Calculations on an O vacancy with one H 2.7 Å away (charge 0; as H on metal; the missing O was bonded to 2 In and 1 Zn; the metals nearest to the vacant site are In at 1.7 Å, Zn at 2.1 Å, In at 2.2 Å, In at 3.1 Å and Zn at 3.7 Å) in amorphous In-Zn oxide (In:Zn = 1:1) with HSE06 hybrid DFT (remark: not checked against measurements; a learned potential made the glass) yield an energy above the average of the two neighbouring charge states (positive values indicate a form that is never stable) of 1.16 eV.
With HSE06 hybrid DFT, we obtain for an O vacancy holding one H (charge 0; as H on metal; the missing O was bonded to 1 In and 2 Zn; nearest metals Zn at 1.9 Å, In at 2.2 Å, Zn at 2.2 Å, In at 2.8 Å and Zn at 3.1 Å) in a-In–Ga–Zn–O with cation ratio In:Ga:Zn = 2:1:3 (remark: not checked against measurements; a learned potential made the glass; it may ionize in a larger cell) an energy above the average of the two neighbouring charge states (positive values indicate a form that is never stable) of 1.17 eV.
With HSE06 hybrid DFT, we obtain for interstitial H (charge 0; as H on metal; nearest metals Zn at 1.8 Å, Zn at 1.9 Å, Zn at 3.0 Å, Ga at 3.2 Å and Zn at 3.3 Å) in amorphous gallium zinc oxide with an atomic Ga:Zn ratio of 1:1 (remark: not checked against measurements; a learned potential made the glass; the structure isn't a minimum in HSE06) an energy of this form relative to the mean of the charge states either side, positive when it is never stable, counting only the hydride at -1 of 2.24 eV.
Calculations on an O vacancy (charge +1; the missing O was bonded to 3 Ga; nearest metals Ga at 2.1 Å, Ga at 2.5 Å, Ga at 2.6 Å, Zn at 2.7 Å and Ga at 3.5 Å) in amorphous In-Ga-Zn oxide (In:Ga:Zn = 1:3:2) with HSE06 hybrid DFT (remark: not checked against measurements; a learned potential made the glass) yield an energy above the average of the two neighbouring charge states (positive values indicate a form that is never stable) of 1.25 eV.